First-principles data

We ran r²SCAN+rVV10 on the reaction SnH4(g) + H* → SnH3* + H2(g) (exchange with a surface group; the two bonds swap partners) at a surface Ge atom next to Ge on H-terminated Si(001)-(2×1) (2.36 nm² cell) and found that its Sn-Ge distance at the transition state (a bond that the reaction forms) is 3.55 Å, its H-H distance at the transition state (a bond that the reaction forms) is 0.82 Å, its Sn-H distance at the transition state (a bond that the reaction breaks) is 2.25 Å, its Ge-H distance at the transition state (a bond that the reaction breaks) is 2.25 Å and its lower bound on the transition state's imaginary frequency is 262 cm-1.